First-principles data

Formula  Space group  Case  Method  Remark  Result
LiLuMg₁₈S₄Se₁₆  P3m1  gap: G0W0, wavelength: 490, thickness: 500  r2SCAN with independent particles and G0W0's gap, at long wavelengths  -  long-wavelength refractive index (IPA) 2.27; independent-particle birefringence Δn in the long-wavelength limit 0.000
cesium rubidium magnesium iodide (CsRb₃Mg₂I₈)  Pm  -  hybrid DFT (HSE06)  -  calculated E_g^dir 4.58 eV; calculated band gap including spin-orbit coupling 4.35 eV
cesium copper oxide (CsCuO)  Pnma  -  r2SCAN+U  -  bulk modulus K 25 GPa
(211)-oriented Br₃GeMg₃ surface  Pm3̄m  -  DFT-PBEsol  -  surface energy γ 0.19 J/m²
Nb₄MoGaSn₂ intermetallic  I4/mcm  -  r2SCAN+rVV10  -  density ρ 8.99 g cm⁻³; E_hull (compound itself excluded from the hull) 28 meV per atom; atomisation energy per atom 5.61 eV/atom; density of states at the Fermi level 0.51 per eV per atom
(111)-oriented chalcopyrite zinc germanium dinitride surface  -  -  r2SCAN+rVV10  may be polar  surface energy γ 2.62 J/m²
BaKNbO₆Ti  R3m  -  DFT (r2SCAN)  -  calculated E_gap 2.71 eV
indium gallium aluminum antimonide (InGaAlSb₃)  Imm2  -  r2SCAN+rVV10  -  LTC in the direction of easiest heat flow at room temperature from the phonon Boltzmann equation at the r2SCAN level 17.10 W m⁻¹ K⁻¹
MgIn  I41/a  no spin  DFT (r2SCAN)  -  density ρ 4.82 g cm⁻³; atomisation energy per atom 2.15 eV/atom; density of states at the Fermi level 0.327 per eV per atom
lutetium rhodium nitride (Lu₆RhN₄)  I4/mmm  (112) surface  DFT (r2SCAN)  -  E_vac − E_F 2.73 eV
HKN₃  P1  -  hybrid DFT (HSE06)  without LO-TO splitting  highest optical phonon frequency at Γ 3571 cm^-1
alpha-NaVO3  C2/c  (110) surface  r2SCAN+rVV10  -  surface energy γ 0.45 J/m²